{"compound": "WMoSSe3", "space_group": "No. 156", "system": "neutral interstitial Mo (Mo_i), 24-atom supercell", "method": "rVV10", "remark": "doubtful: the cells may differ in a second way, such as a distortion that only some of them made, so their differences needn't come from the stated change", "largest host-atom relaxation distance [Å]": 1.325}
{"compound": "monoclinic tungstia", "space_group": "No. 14", "system": "neutral O vacancy (V_O) (site 2 of 6), 32-atom supercell", "method": "DFT (r2SCAN)", "largest host-atom relaxation distance [Å]": 0.402}
{"compound": "Ga4As3P", "space_group": "No. 215", "system": "neutral interstitial Ga (Ga_i), 32-atom supercell", "method": "DFT-PBE", "largest host-atom relaxation distance [Å]": 0.195}
{"compound": "MnNiP2S6", "space_group": "C2", "system": "neutral S vacancy (site 2 of 3), 30-atom cell", "method": "rev-vdW-DF2", "largest host-atom relaxation distance [Å]": 0.328}
{"compound": "SnGe", "space_group": "No. 166", "system": "neutral O in an interstitial position (O_i), 28-atom supercell", "method": "DFT-PBE", "largest host-atom relaxation distance [Å]": 0.490}
{"compound": "PtTe", "space_group": "No. 166", "system": "neutral interstitial Te (Te_i), biaxial ε_∥ = +1% on (0001), 28 atoms/cell", "method": "DFT-PBEsol", "largest host-atom relaxation distance [Å]": 2.175}
{"compound": "face-centered cubic platinum", "system": "neutral O in an interstitial position (O_i), 27-atom supercell", "method": "DFT (r2SCAN)", "largest host-atom relaxation distance [Å]": 0.246}
{"compound": "La5Bi3", "space_group": "No. 193", "system": "neutral B in an interstitial position (B_i), 32-atom supercell", "method": "DFT-PBE", "largest host-atom relaxation distance [Å]": 0.213}